{"compound": "Y2I3", "space_group": "C2/m", "method": "r2SCAN+rVV10", "bulk modulus B_0 [GPa]": 16}